crystal & space group & system & functional & remark & surface energy γ [J m-2] \\
\hline
hexagonal tantalum disilicide & - & (0001) face, film 4.4 angstroms in thickness & PBE & - & 2.15 \\
Al2AgNi & C2/m & (010) face, film 5.7 angstroms in thickness & EAM (force field) & - & 1.27 \\
iron trigallide & P4_2/mnm & (001) face, film 6.6 angstroms in thickness & PBE & doubtful & 1.67 \\
silver gallium oxide & P3m1 & (11-20) face, film 6.2 angstroms in thickness & PBE & doubtful: it includes the strain energy of another functional's geometry & 0.12 \\